First-principles data

Within PET-OMat-S (machine-learned potential), GaAl2Zn6V3 [C2/m] is found to have a v_t (polycrystal) of 3.293 km/s and a Debye characteristic temperature from elastic data of 449.6 K.

Ga3YO6 [R3] was studied in PET-OMAD-S (machine-learned potential), where its v_t (polycrystal) equals 3.380 km/s and its Debye characteristic temperature from elastic data equals 511.9 K.

Pd5PtAg2 [P2/m] was studied in EAM (force field), where its v_t (polycrystal) equals 1.901 km/s and its Debye characteristic temperature from elastic data equals 257.6 K.

Ti2CuSb2P [Cm] was studied in PET-OMAD-S (machine-learned potential) (remark: doubtful: it relaxed to a cell whose proportions differ from the given one's by over 8%), where its v_t (polycrystal) equals 2.485 km/s and its Debye characteristic temperature from elastic data equals 317.0 K.

InAl2BSb4 [Amm2] was studied in DFT-PBEsol, where its v_t (polycrystal) equals 2.403 km/s and its Debye characteristic temperature from elastic data equals 264.1 K.

AuTa [Cmme] was studied in DFT-PBEsol, where its v_t (polycrystal) equals 1.276 km/s and its Debye characteristic temperature from elastic data equals 167.2 K.

Au3Rb2KCs3Cl3 [Cm] was studied in PET-MAD-S 1.6 (machine-learned potential), where its v_t (polycrystal) equals 1.239 km/s and its Debye characteristic temperature from elastic data equals 119.4 K.

Within DFT-PBEsol, Mo2RhAl [Pmmm] is found to have a v_t (polycrystal) of 2.645 km/s and a Debye characteristic temperature from elastic data of 364.2 K.

Zr2NiSb [Amm2] was studied in DFT-HSE06, where its v_t (polycrystal) equals 2.871 km/s and its Debye characteristic temperature from elastic data equals 354.3 K.

Within PET-OMAD-S (machine-learned potential), In2CdTeSSe2 [P1] is found to have a v_t (polycrystal) of 1.667 km/s and a Debye characteristic temperature from elastic data of 179.6 K.

Within DFT-r2SCAN, ZnBr3 [C2] is found to have a v_t (polycrystal) of 1.114 km/s and a Debye characteristic temperature from elastic data of 114.1 K.

Within PET-OMat-S (machine-learned potential), Ga2B2N2SbAs [Cm] is found to have a v_t (polycrystal) of 3.596 km/s and a Debye characteristic temperature from elastic data of 488.3 K.